cubic LaZr3N4 (space group Pm-3m, no. 221) by DFT-r2SCAN -> bulk modulus B 215 GPa
triclinic BaNb2O6 (space group P-1, no. 2) by DFT-r2SCAN -> bulk modulus B 85 GPa